At the r2SCAN level, an Al dopant on a vanadium site in B2 RuV (1 in 16) (remark: doubtful) shows a DOS within ~0.4 eV of E_F of 1.339 states/eV per atom.

Experiment gives NpO2 (Fm-3m) a = 5.434 Å (fluorite type). According to PBEsol, fluorite neptunium dioxide has a lattice parameter a of 5.327 Å.

According to HSE06, the (11-20) surface of Na2SrO2 (space group P-3m1) (7.5 Å film) has a conduction band minimum below the vacuum level of 1.3 eV.

According to EAM (force field), orthorhombic MoTi₃ (space group Imma, No. 74) (remark: doubtful) has a volume of 17 Å3/atom.

According to LDA, hexagonal AuLiC₂ (112̄0) (space group P6̄m2, No. 187) (13.1 Å film) (remark: doubtful: it includes the strain energy of another functional's geometry) has a surface energy per unit area of 0.4 J/m^2.

According to SCAN+rVV10, the neutral O self-interstitial in tetragonal TaTiVO₆ (space group P4₂nm, No. 102) (36-atom cell, from the pure elements) (remark: doubtful: it includes the strain energy of another functional's geometry) has an E_f of 1.2 eV.

At the r2SCAN+D3(BJ)-ATM level, hexagonal HgPdLa (101̄0) (space group P6̄2m, No. 189) (20.0 Å film) shows a surface energy per unit area of 1.3 J/m^2.

According to r2SCAN, tetragonal PdRhFe (100) (space group P4/nmm, No. 129) (6.7 Å film) has a magnetic moment of 1.5 μ_B/atom.

At the PBEsol level, neutral antisite Mg on the Ge sublattice in monoclinic Al₂MgGeN₄ (space group Pm, No. 6) (32-atom cell) shows a total spin moment m_s of the cell of 2 μB and a highest spin magnetic moment among all atomic sites of 0.635 μB.

According to r2SCAN, a Pd dopant on a Ru site (site 1 of 4) in trigonal Co₅Rh₃Ru₄ (space group P3m1, No. 156) (25% Pd) has a DOS within ~0.4 eV of E_F of 1.080 states/eV per atom, a spin polarisation in the vicinity of the Fermi level of -5.51 %, a total spin moment m_s of the cell of 11.23 μB and a highest spin magnetic moment among all atomic sites of 2.079 μB.

At the r2SCAN level, a neutral Zn-site vacancy (next to 4 Te) in monoclinic ordered Hg₀.₂Zn₀.₈S₀.₂Te₀.₈ (space group Cm, No. 8) (30-atom cell, from the pure elements) (remark: doubtful) shows an E_f of 2.6 eV.

At the BEEF-vdW level, tetragonal InRu₃Nb₂ (space group P4/mmm, No. 123) shows a DOS within ~0.2 eV of E_F of 0.846 states/eV per atom.

According to WC, a neutral Zn vacancy in CuZnF5 (space group C2/c) (28-atom cell) (remark: not the ground state; doubtful: the moment doesn't fit the electron count, so bands are partly filled on this k-mesh) has a total spin moment m_s of the cell of 0.566 μB and a highest spin magnetic moment among all atomic sites of 0.156 μB.

According to r2SCAN, trigonal AlZnAu₂Mg (112̄0) (space group P3m1, No. 156) (4.4 Å film) has a DOS within ~0.2 eV of E_F of 0.420 states/eV per atom.

According to r2SCAN, tetragonal CdCu₂SiS₄ (100) (space group I4̄2m, No. 121) (5.4 Å film) has an ionization energy of 5.7 eV.

According to HSE06, tetragonal PtRh₂ (100) (space group I4/mmm, No. 139) (9.5 Å film) has a work function of 4.9 eV.

At the PET-OMat-S+D3(BJ) (machine-learned potential) level, neutral antisite Ga on the Sb sublattice (site 1 of 5) in trigonal Al₃Ga₃AsSb₅ (space group P3m1, No. 156) (36-atom cell, from the pure elements) shows an E_f of 1.2 eV.

According to WC, tetragonal Ni₂PdPt₂Fe₅ (space group P4/mmm, No. 123) has a DOS within ~0.4 eV of E_F of 0.817 states/eV per atom, a spin polarisation in the vicinity of the Fermi level of -56.17 % and a highest spin magnetic moment among all atomic sites of 2.893 μB.

At the rVV10 level, tetragonal InIr₂U₂ (space group P4/mbm, No. 127) (remark: doubtful) shows a volume of 22 Å3/atom.

According to PBEsol, hexagonal Ga₂Ag₃Sr (space group P6/mmm, No. 191) has a DOS within ~0.4 eV of E_F of 0.450 states/eV per atom.

According to HSE12s, hexagonal VTaB₄ (space group P6/mmm, No. 191) has a DOS within ~0.2 eV of E_F of 0.303 states/eV per atom.

At the PBEsol level, Li2Pb2S3 (space group C2/m) shows a shear sound speed (polycrystalline) of 1.820 km s⁻¹ and a Debye temperature (elastic) of 213.8 K.

At the r2SCAN+D3(BJ) level, a neutral Ca-site vacancy (site 1 of 3) in rhombohedral ordered Sr₀.₃₇₅Ca₀.₆₂₅ (space group R3̄m, No. 166) (32-atom cell, Ca-rich) shows an E_f of 1.4 eV.

At the PBEsol level, monoclinic Al₈P₅BiAs₂ (space group Pm, No. 6) shows a shear sound speed (polycrystalline) of 3.429 km s⁻¹ and a Debye temperature (elastic) of 404.5 K.

According to rVV10, a Zr dopant on a Bi site (site 3 of 3) in monoclinic InBi₃Te₆ (space group Cm, No. 8) (1 in 9) (remark: doubtful: the moment doesn't fit the electron count, so bands are partly filled on this k-mesh) has a total spin moment m_s of the cell of 0.693 μB and a highest spin magnetic moment among all atomic sites of 0.051 μB.

According to HSE06, monoclinic CdLi₄N₂ (space group C2/m, No. 12) has an onset energy of strong light absorption (abs. coeff. 10/μm) of 2.763 eV, a reflectivity at 589 nm of 23.55 %, a n(589 nm) of 2.885, an imaginary part of the refractive index at 589 nm of 0.001, a n(193 nm) of 1.401 and an imaginary part of the refractive index at 193 nm of 1.652.

According to PBEsol, tetragonal PtCo₂ (001) (space group I4₁/amd, No. 141) (16.4 Å film) has a work function of 5.1 eV.

At the MACE-MPA-0 (machine-learned potential) level, orthorhombic ordered TiNiGe₀.₅Si₀.₅ (space group Pmc2₁, No. 26) shows a ΔE_f of -0.8 eV atom⁻¹.

At the HSE06+D3(BJ) level, In8Te3Se3S2 (space group Pm) shows a calculated widest band gap in the vicinity of the Fermi level of 1.139 eV and a calculated E_LUMO − E_HOMO of 1.139 eV.

According to r2SCAN, the (110) surface of PtPd8As2 (space group C2/m) (7.7 Å film) has a work function of 4.6 eV.

At the r2SCAN level, tetragonal Zn₂AuNi₃ (110) (space group P4/mmm, No. 123) (7.9 Å film) shows a surface energy per unit area of 1.6 J/m^2.

At the r2SCAN level, rhombohedral ordered Mg₀.₅Cd₀.₅Te (112̄0) (space group R3m, No. 160) (11.4 Å film) shows a surface energy per unit area of 0.3 J/m^2.